Calculated properties

| Compound | Space group | Case | Theory | Remark | Result |
|---|---|---|---|---|---|
| Zr8C5N3 | R-3m | S substituting for C (site 2 of 3), 1 in 10 | SevenNet-l3i5 (machine-learned potential) | - | substitution energy -0.59 eV |
| TaMo₂N₃ | No. 162 | neutral point defect Va_N, 36-atom cell | r2SCAN+SOC | doubtful: the average over energy may be far from the value at the Fermi level itself, and can even change the other way | mean density of states in a window of roughly ±0.4 eV centred on E_F 0.393 states/eV per atom |